Simulation summary

Crystal & Case & Method & Remark & Magnitude of the difference between its faces' vacuum levels [eV] & Change in ionisation energy from the bare film (from the bulk band edge, mean of both faces) [eV] \\
\hline
freestanding HfO$_{2}$ membrane with (100) faces and 6 cation layers, derived from the polar oIII polymorph (Pca2_1) & polar axis along c, 1 NH$_{3}$ adsorbed on each surface per 25 Å² cell & r²SCAN+rVV10 & not checked against measurements; sensitive to the arrangement of H & 1.22 & -1.91 \\
unsupported (101) nanosheet comprising 5 cationic layers of t-ZrO$_{2}$ (P42/nmc) & top and bottom surfaces each with 2 H$_{2}$O added per 45 Å², Miller indices of the 3.6 × 3.6 × 5.2 Å cell & r²SCAN+rVV10 & not checked against measurements; sensitive to the arrangement of H & 0.00 & -0.61 \\
freestanding ($\bar{1}$11)-oriented monoclinic Hf$_{0.5}$Zr$_{0.5}$O$_{2}$ (P21/c) thin film with a thickness of 2 cation layers & Hf/Zr in alternate layers, double-sided adsorption, 4 H$_{2}$O per side, cell area 44 Å² & r²SCAN+rVV10 & not checked against measurements; some molecules are loosely bound and turn easily; sensitive to the arrangement of H & 0.01 & -1.57 \\